{"compound": "aqueous species Mo(SO4)(H2O)5⁺", "system": "octahedral, quartet, ligand bound by 1 sulfuryl O; ligand, in any protonation state: sulfate", "method": "ωB97M-V/SMD//B3LYP-D4 with no outer waters", "Wiberg bond order from Mo to the ligand's sulfuryl O": 0.51, "lowest Wiberg bond order from Mo to water": 0.33, "highest Wiberg bond order from Mo to water": 0.39}